Calculated properties

Within r2SCAN meta-GGA, cubic Sc₄As₃ (I4̄3d) is found to have a magnetic polarization J of 0.22 T and a spin polarization at E_F of -28 %. Within r²SCAN+rVV10, trigonal PbInNpCl₆ (P3̄1c) is found to have a magnetic polarization J of 0.16 T. rhombohedral La₆PuO₁₂ (R3̄) was studied in r2SCAN meta-GGA, where its magnetic polarization J equals 0.074 T. tetragonal Mn₂Pd₆B (P4/mmm) was studied in r2SCAN meta-GGA, where its magnetic polarization J equals 0.84 T and its spin polarization at E_F equals 32 %. Within r²SCAN+rVV10, rhombohedral K₄Sc₃PaTe₈ (R3̄m) is found to have a magnetic polarization J of 0.002 T and a spin polarization at E_F of -26 %. Within r2SCAN meta-GGA, Sr4InGa2 (R-3m) is found to have a magnetic polarization J of 0.045 T and a spin polarization at E_F of -80 %. Within r2SCAN meta-GGA, cubic Ba₂BiZnO₆ (Fm3̄m) is found to have a magnetic polarization J of 0.079 T and a spin polarization at E_F of -78 %. Within r2SCAN meta-GGA, cubic Y₃In (Pm3̄m) is found to have a magnetic polarization J of 0.18 T and a spin polarization at E_F of 56 %. Within r²SCAN+U, monoclinic RbNpVO₆ (C2) is found to have a magnetic polarization J of 0.069 T. rhombohedral Y₆Al₇ (R3̄m) was studied in r2SCAN meta-GGA, where its magnetic polarization J equals 0.049 T and its spin polarization at E_F equals -18 %. Within r2SCAN meta-GGA, monoclinic LiCd₄F₁₀ (C2/m) is found to have a magnetic polarization J of 0.063 T. orthorhombic K₂LiMnP₂ (Ibam) was studied in r2SCAN meta-GGA, where its magnetic polarization J equals 0.33 T and its spin polarization at E_F equals 100 %.